Simulation summary

ordered HgBr1.5I0.5 (Cm) by SevenNet-l3i5+D3(BJ) (machine-learned potential) → enthalpy of formation -0.63 eV atom⁻¹